Simulation summary

Task: estimate the anisotropic Eliashberg theory in r²SCAN result for Ti₅ON₄ [P6₃/mmc].
Answer: Tc (anisotropic Eliashberg, r2SCAN, any SOC correction included) 13.0 K